Crystal & System & Functional & Remark & E_TS relative to separated reactants [eV] & Barrier for the reverse reaction [eV] \\
\hline
bare m-HfO₂(1̄11) & reaction HfCp(NMe2)3 → Hf(C5H5)(NMe2)2* + NMe2* (dissociative adsorption), 1.31 nm² surface cell & HSE06-D3(BJ)//r²SCAN+rVV10 & r2SCAN+rVV10 missed its lab check on barriers; a higher saddle may lie on the way; the saddle covers only a later part of the step; the saddle may be that of another motion & -2.31 & 0.84 \\